Computed values

At the PET-OMat-S (machine-learned potential) level, Cs₂PbZnBr₆ (space group No. 25) (remark: without LO-TO splitting) shows a highest zone-center phonon of 231 cm-1.